First-principles data

1. Cs4PdNiSb4 [C2/m], (010) surface, 7.6 Å film: DFT-PBEsol (remark: doubtful: the cells may differ in a second way, such as a distortion that only some of them made, so their differences needn't come from the stated change) surface energy γ 0.14 J/m²
2. Mg2CdZnO4 [No. 160], (11-20) surface, 6.2-Å-thick slab: vdW-DF surface energy γ 1.58 J/m²
3. 2-MnP4 [P-1], (010) surface, 10.8 Å film: DFT-PBE (remark: doubtful) surface energy γ 0.86 J/m²
4. Ti2Ni2GeSi [Pmn21], (100) surface, 5.6 Å film: MACE-MPA-0 (machine-learned potential) surface energy γ 2.21 J/m²
5. Ge2ScSbTe5 [Cm], (010) surface, 11.9 Å film: MACE-MPA-0 (machine-learned potential) surface energy γ 0.08 J/m²
6. FeCu [No. 123], (110) surface, 5.2-Å-thick slab: DFT-PBEsol surface energy γ 2.23 J/m²
7. TiP-type ZrAs [No. 194], (11-20) surface, 7.6-Å-thick slab: DFT-r2SCAN (remark: doubtful: it includes the strain energy of another functional's geometry) surface energy γ 1.50 J/m²
8. rock salt PbSe [No. 225], (001) surface, 18.3-Å-thick slab: DFT (LDA) (remark: doubtful: it includes the strain energy of another functional's geometry) surface energy γ 0.31 J/m²
9. Al3NPAs [No. 156], (11-20) surface, 5.5-Å-thick slab: WC (remark: doubtful: it includes the strain energy of another functional's geometry) surface energy γ 0.73 J/m²
10. MgO, (001) surface, 4.2-Å-thick slab: DFT (LDA) surface energy γ 1.17 J/m²; vs measured: surface energy = 1.2 J/m² (rock-salt, (001) face)
11. CoNiSi4 [No. 166], (11-20) surface, 5.7-Å-thick slab: SevenNet-0 (machine-learned potential) surface energy γ 0.99 J/m²
12. ScCu2InO4 [No. 12], (010) surface, 4.9-Å-thick slab: MACE-MPA-0+D3(BJ) (machine-learned potential) surface energy γ 1.30 J/m²
13. AgAl5 [C2/m], (100) surface, 14.1 Å film: DFT-r2SCAN (remark: doubtful: it includes the strain energy of another functional's geometry) surface energy γ 0.95 J/m²
14. InAs [No. 205], (001) surface, 3.7-Å-thick slab: DFT-r2SCAN surface energy γ 0.32 J/m²; vs measured: InAs (F-43m): surface energy = 0.43 J/m² (single crystal, (110) face, indentation)
15. ordered NbAs0.5P0.5 [No. 44], (010) surface, 6.8-Å-thick slab: optB88-vdW (remark: doubtful: it includes the strain energy of another functional's geometry) surface energy γ 2.52 J/m²
16. Ca2Ti2MnO8 [C2/m], (110) surface, 5.2 Å film: DFT-PBEsol surface energy γ 0.96 J/m²
17. Mn2CuAl [No. 47], (110) surface, 6.4-Å-thick slab: DFT-PBEsol surface energy γ 1.89 J/m²
18. tetragonal BaO2 [I4/mmm], (001) surface, 3.4 Å film: DFT-r2SCAN surface energy γ 0.37 J/m²
19. CoNi2Al2 [No. 44], (010) surface, 3.5-Å-thick slab: DFT-PBE surface energy γ 1.88 J/m²
20. TaAsP [No. 12], (010) surface, 10.0-Å-thick slab: MACE-MPA-0 (machine-learned potential) surface energy γ 1.60 J/m²
21. ZnAuGe2 [No. 31], (100) surface, 8.0-Å-thick slab: DFT (LDA) (remark: doubtful: it includes the strain energy of another functional's geometry) surface energy γ 0.59 J/m²
22. C14 Laves phase TiFe2 [P63/mmc], (10-10) surface, 4.0 Å film: EAM (force field) surface energy γ 1.98 J/m²
23. WRu [No. 166], (11-20) surface, 8.3-Å-thick slab: r²SCAN+SOC (remark: doubtful: it includes the strain energy of another functional's geometry) surface energy γ 2.87 J/m²
24. nickeline (NiAs), (11-20) surface, 9.1-Å-thick slab: revPBE (remark: doubtful: it includes the strain energy of another functional's geometry) surface energy γ 0.88 J/m²